First-principles data

(111) face of bare rhodium, ordered monolayer of the thiol C6H6S (R-SH → RS* + ½ H2, R = phenyl), 4.02 molecules/nm², 2 per cell; rev-vdW-DF2 (remark: not checked against measurements; a ring has leant over, and binds through its carbons); grafting energy per molecule from the vapour onto the ungrafted surface (favourable when negative) -2.17 eV; area-normalised energy of reaction between the uncoated substrate and the vapour (negative when exothermic) -8.7 eV/nm²
clean RuAl(110), ordered monolayer of the phosphonic acid C6H6F9O3P (R-PO(OH)2 → RPO3H* + ½ H2, R = 1H,1H,2H,2H-perfluorohexyl), 2.28 molecules/nm², 2 per cell; BEEF-vdW on rev-vdW-DF2 geometries (remark: not checked against measurements; r2SCAN+rVV10's magnetism here may be an artefact); grafting energy per molecule from the vapour onto the ungrafted surface (favourable when negative) -1.92 eV; WF of the uncoated surface 4.92 eV
bare β-Ga2O3(010), ordered monolayer of the amine C12H27N (R-NH2 → RNH2*, R = dodecyl), 2.91 molecules per nm², 2 per cell; rev-vdW-DF2 (remark: not checked against measurements; the uncoated surface has a lower, rebuilt form; includes a rearrangement of the surface); grafting energy per molecule from the vapour onto the ungrafted surface (favourable when negative) -2.59 eV; area-normalised energy of reaction between the uncoated substrate and the vapour (negative when exothermic) -7.5 eV/nm²
bare wurtzite ZnO(10-10), ordered monolayer of the phosphonic acid C12H24F3O3P (R-PO(OH)2 → RPO3H* + H*, R = 12,12,12-trifluorododecyl, H* on a surface anion), 2.98 molecules per nm², 1 per cell; r²SCAN+rVV10 on rev-vdW-DF2 geometries (remark: not checked against measurements); grafting energy per molecule from the vapour onto the ungrafted surface (favourable when negative) -4.40 eV
bare Ir(111), ordered monolayer of the thiol C11H22S (R-SH → RS* + ½ H2, R = undec-10-enyl), 3.93 molecules per nm², 1 per cell; optB88-vdW on rev-vdW-DF2 geometries (remark: not checked against measurements; a thicker slab probably binds a little more strongly); grafting energy per molecule from the vapour onto the ungrafted surface (favourable when negative) -2.88 eV
bare Al(111), ordered monolayer of the thiol C6H6S (R-SH → RS* + ½ H2, R = phenyl), 4.84 molecules per nm², 2 per cell; r²SCAN+rVV10 on rev-vdW-DF2 geometries (remark: not checked against measurements; a thicker slab binds a little more weakly); grafting energy per molecule from the vapour onto the ungrafted surface (favourable when negative) -1.29 eV
bare GaN(10-10), ordered monolayer of the phosphonic acid C11H23O3P (R-PO(OH)2 → RPO3H* + H*, R = undec-10-enyl, H* on a surface anion), 2.43 molecules per nm², 2 per cell; optB88-vdW on rev-vdW-DF2 geometries (remark: not checked against measurements; protons moved, so the layer isn't quite the equation's product); grafting energy per molecule from the vapour onto the ungrafted surface (favourable when negative) -6.34 eV
clean rutile SnO$_2$(110), ordered monolayer of the sulfonic acid C10H5F17O3S (R-SO3H → RSO3* + H*, R = 1H,1H,2H,2H-perfluorodecyl, H* on a surface anion), 2.33 molecules/nm², 1 per cell; rev-vdW-DF2 (remark: not checked against measurements; sensitive to the slab's thickness); grafting energy per molecule from the vapour onto the ungrafted surface (favourable when negative) -3.63 eV; area-normalised energy of reaction between the uncoated substrate and the vapour (negative when exothermic) -8.5 eV/nm²
(111) face of bare silver, ordered monolayer of the sulfonic acid C10H5F17O3S (R-SO3H → RSO3* + ½ H2, R = 1H,1H,2H,2H-perfluorodecyl), 3.47 molecules/nm², 1 per cell; BEEF-vdW on rev-vdW-DF2 geometries (remark: not checked against measurements); grafting energy per molecule from the vapour onto the ungrafted surface (favourable when negative) -1.51 eV; WF of the uncoated surface 4.68 eV
clean TiN(100), ordered monolayer of the sulfonic acid C8H18O3S (R-SO3H → RSO3* + ½ H2, R = octyl), 4.48 molecules/nm², 2 per cell; BEEF-vdW on rev-vdW-DF2 geometries (remark: not checked against measurements); grafting energy per molecule from the vapour onto the ungrafted surface (favourable when negative) -2.75 eV; WF of the uncoated surface 3.14 eV
bare m-ZrO$_2$(001) surface, ordered monolayer of the phosphonic acid C8H19O3P (R-PO(OH)2 → RPO3H* + H*, R = octyl, H* on a surface anion), 3.73 molecules/nm², 1 per cell; BEEF-vdW on rev-vdW-DF2 geometries (remark: not checked against measurements; the surface may rebuild to a lower form); grafting energy per molecule from the vapour onto the ungrafted surface (favourable when negative) -2.83 eV
pristine (101) face of TiO$_2$ in the anatase structure, ordered monolayer of the alcohol C10H5F17O (R-OH → RO* + H*, R = 1H,1H,2H,2H-perfluorodecyl, H* on a surface anion), 2.58 molecules/nm², 1 per cell; rev-vdW-DF2 (remark: not checked against measurements; protons moved, so the layer isn't quite the equation's product); grafting energy per molecule from the vapour onto the ungrafted surface (favourable when negative) -1.66 eV; area-normalised energy of reaction between the uncoated substrate and the vapour (negative when exothermic) -4.3 eV/nm²
bare WC(0001), ending in W, ordered monolayer of the thiol C12H26S (R-SH → RS* + ½ H2, R = dodecyl), 4.55 molecules per nm², 1 per cell; optB88-vdW on rev-vdW-DF2 geometries (remark: not checked against measurements); grafting energy per molecule from the vapour onto the ungrafted surface (favourable when negative) -3.76 eV
(111) face of bare platinum, ordered monolayer of the carboxylic acid C13H10O2 (R-COOH → RCOO* + ½ H2, R = biphenyl-4-yl), 5 molecules/nm², 2 per cell; BEEF-vdW on rev-vdW-DF2 geometries (remark: not checked against measurements); grafting energy per molecule from the vapour onto the ungrafted surface (favourable when negative) -0.22 eV; WF of the uncoated surface 5.92 eV
bare tetragonal SrTiO3(001), SrO-ended, ordered monolayer of the amine C12H27N (R-NH2 → RNH2*, R = dodecyl), 3.3 molecules per nm², 1 per cell; optB88-vdW on rev-vdW-DF2 geometries (remark: not checked against measurements); grafting energy per molecule from the vapour onto the ungrafted surface (favourable when negative) -2.10 eV
bare AlN(10-10), ordered monolayer of the phosphonic acid C4H11O3P (R-PO(OH)2 → RPO3H* + H*, R = butyl, H* on a surface anion), 3.24 molecules per nm², 1 per cell; optB88-vdW on rev-vdW-DF2 geometries (remark: not checked against measurements; protons moved, so the layer isn't quite the equation's product); grafting energy per molecule from the vapour onto the ungrafted surface (favourable when negative) -7.07 eV